First-principles data

Compound; Symmetry; System; Method; Remark; Result
LaMg5Sr4; P4/mmm, #123; -; r2SCAN+rVV10; -; density of states within about 0.2 eV of the Fermi level 0.916 states/eV per atom
Zn2Cd2SeTe3; Amm2, #38; -; PET-OMat-S+D3(BJ) (machine-learned potential); -; bulk modulus 46 GPa
SrGeP2O8; C2/m, #12; -2.4% biaxial strain in the (001) plane; r2SCAN; -; computed smallest direct gap 5.610 eV
AuPd; R-3m, #166; -1.5% biaxial strain in the (11-20) plane; EAM (force field); -; volume 16 Å³/atom
CrW4Nb5; P4/mmm, #123; -; SevenNet-l3i5 (machine-learned potential); -; "shear modulus (Hill average) 48.36 GPa; Young's modulus (Hill average) 136.0 GPa; elastic constant C11 316.6 GPa; elastic constant C12 207.1 GPa; elastic constant C13 206.7 GPa; elastic constant C33 301.0 GPa"
SnBePSb; Cc, #9; -; r2SCAN; -; formation energy -0.1 eV/atom
Mo2Nb4C3; P3m1, #156; -; r2SCAN; -; formation energy -0.5 eV/atom
C2H10N2O5; P21212, #18; at 8 GPa; rVV10; doubtful; hole mass (harmonic mean over directions) 2.527 m_e
In2Cu2MgS5; P1, #1; P1 order; PBEsol; -; computed band gap 0.0 eV
RuAl2; Fm-3m; -; SCAN+rVV10; -; volume 16 Å³/atom
MnTiAs; P-62m, #189; spins 120° order; PBEsol; -; "lattice constant a 6.333 Å; lattice constant c 3.491 Å; density 7.303 g/cm³; mean distance to the nearest neighbour 2.446 Å"
KHSe; Cc, #9; -; PBEsol; -; "lowest optical phonon at the zone centre (negative if imaginary) 32.03 cm⁻¹; mean electronic relative permittivity 2.473; onset of strong absorption (10 per μm) 4.749 eV; reflectance at 589 nm 7.580 %; refractive index at 589 nm 1.760; extinction coefficient at 589 nm 0.000"
CuAsSe; P21/m; -; HSE06; -; density of states within about 0.2 eV of the Fermi level 0.436 states/eV per atom
Al2Fe5Cr; I4/mmm, #139; +1.2% uniaxial strain along [001]; PBEsol; -; net magnetic moment 0.5 μB/atom
Na4Y2ScInS8; C2/m; -; Hartree-Fock; -; median energy of the optical transitions 13.80 eV
Ag2RaSiS4; I222, #23; -; PET-MAD-S 1.6 (machine-learned potential); doubtful: it relaxed to a cell whose proportions differ from the given one's by over 8%; lowest optical phonon at the zone centre (negative if imaginary) 34.90 cm⁻¹